dangling bond on an As atom bonded to two Ga and one Al, close to the interface of As-terminated GaAs(001) with Al$_2$O$_3$, 1.0 Å into the GaAs from interface 2, the lower As-terminated (001) face of GaAs against Al2O3, total charge +1, reaction: among the atoms of As-H, a step that breaks As-H and forms As-H and As-As | DFT (r2SCAN) (remark: one path at one site in one model; a more direct path may be much lower; only H's modes are counted; not checked against measurements) | change in forward barrier height due to zero-point energy, for hydrogen -0.064 eV | zero-point vibrational energy (ZPVE) correction to the forward barrier height, deuterium case -0.045 eV | change in reverse barrier height due to zero-point energy, H case -0.115 eV | zero-point correction to the reverse barrier with deuterium -0.082 eV | reaction-energy shift from zero-point motion for ¹H 0.051 eV | ZPE(final state) − ZPE(initial state), D isotope 0.036 eV
a regular Si-O bond near the interface of SiO2 on the polar faces of 4H-SiC (model 4), 1.4 Å into the amorphous SiO2 from interface 1, the Si face, (0001), of 4H-SiC against SiO2, total charge 0, reaction: Si-O + H2O → Si-OH + H-O | DFT (r2SCAN) (remark: one path at one site in one model; only H's modes are counted; not checked against measurements) | change in forward barrier height due to zero-point energy, for hydrogen -0.136 eV | zero-point vibrational energy (ZPVE) correction to the forward barrier height, deuterium case -0.096 eV | change in reverse barrier height due to zero-point energy, H case -0.131 eV | zero-point correction to the reverse barrier with deuterium -0.093 eV | reaction-energy shift from zero-point motion for ¹H -0.005 eV | ZPE(final state) − ZPE(initial state), D isotope -0.003 eV
Si₂O≡Si• defect at the SiO$_2$/Si$_{0.75}$Ge$_{0.25}$(001) interface, Si$_{0.75}$Ge$_{0.25}$ pseudomorphic to Si, 0.7 Å into the Si0.75Ge0.25 from interface 2, total charge -1, reaction: Si-H → bare Si + H in a nearby bond | DFT (r2SCAN) (remark: one path at one site in one model; more than one step, with one saddle converged; the products have a lower arrangement; only H's modes are counted, with one too many at the saddle; the same calculation in HSE06 missed its lab check) | change in forward barrier height due to zero-point energy, for hydrogen -0.019 eV | zero-point vibrational energy (ZPVE) correction to the forward barrier height, deuterium case -0.013 eV | change in reverse barrier height due to zero-point energy, H case -0.005 eV | zero-point correction to the reverse barrier with deuterium -0.004 eV | reaction-energy shift from zero-point motion for ¹H -0.013 eV | ZPE(final state) − ZPE(initial state), D isotope -0.009 eV
Ge_2O≡Ge dangling bond near the Ge(001)/GeO$_2$ interface, 0.9 Å into the Ge from interface 1, total charge -1, reaction: Ge-H → H in one of that atom's back bonds | DFT (r2SCAN) (remark: one path at one site in one model; a carrier stays in the bands, so the reacting atoms have another charge; only H's modes are counted; not checked against measurements) | change in forward barrier height due to zero-point energy, for hydrogen -0.052 eV | zero-point vibrational energy (ZPVE) correction to the forward barrier height, deuterium case -0.037 eV | change in reverse barrier height due to zero-point energy, H case -0.019 eV | zero-point correction to the reverse barrier with deuterium -0.013 eV | reaction-energy shift from zero-point motion for ¹H -0.033 eV | ZPE(final state) − ZPE(initial state), D isotope -0.023 eV
intact Si–Si bond close to the Si$_4$O$_5$N$_2$/Si(001) interface, 1.0 Å into the Si from interface 1, total charge 0, reaction: Si-Si + H2S → Si-SH + H-Si | DFT (r2SCAN) (remark: one path at one site in one model; only H's modes are counted; not checked against measurements) | change in forward barrier height due to zero-point energy, for hydrogen -0.093 eV | zero-point vibrational energy (ZPVE) correction to the forward barrier height, deuterium case -0.066 eV | change in reverse barrier height due to zero-point energy, H case -0.067 eV | zero-point correction to the reverse barrier with deuterium -0.047 eV | reaction-energy shift from zero-point motion for ¹H -0.027 eV | ZPE(final state) − ZPE(initial state), D isotope -0.019 eV
an O vacancy near the interface of orthorhombic HfO2(100) on amorphous SiO2, 1.8 Å into the orthorhombic HfO2 from interface 2, total charge +1, reaction: H in the O vacancy → the vacancy + H on a nearby anion | DFT (r2SCAN) (remark: one path at one site in one model; only H's modes are counted; not checked against measurements) | change in forward barrier height due to zero-point energy, for hydrogen -0.050 eV | zero-point vibrational energy (ZPVE) correction to the forward barrier height, deuterium case -0.035 eV | change in reverse barrier height due to zero-point energy, H case -0.166 eV | zero-point correction to the reverse barrier with deuterium -0.117 eV | reaction-energy shift from zero-point motion for ¹H 0.116 eV | ZPE(final state) − ZPE(initial state), D isotope 0.082 eV
threefold-coordinated Si atom with one dangling bond and three Si neighbours, near the interface between HfSiO$_4$ and Si(001), 0.6 Å into the Si from interface 1, the upper (001) face of Si against HfSiO4, total charge 0, reaction: Si• + H2S → Si-SH + H | DFT (r2SCAN) (remark: one path at one site in one model; a route with other bond changes is lower; the released atom ends up bonded, not free; an end point may not be fully relaxed; more than one step, with one saddle converged; the path dips below its start; only H's modes are counted; not checked against measurements) | change in forward barrier height due to zero-point energy, for hydrogen -0.192 eV | zero-point vibrational energy (ZPVE) correction to the forward barrier height, deuterium case -0.136 eV | change in reverse barrier height due to zero-point energy, H case -0.100 eV | zero-point correction to the reverse barrier with deuterium -0.071 eV | reaction-energy shift from zero-point motion for ¹H -0.092 eV | ZPE(final state) − ZPE(initial state), D isotope -0.065 eV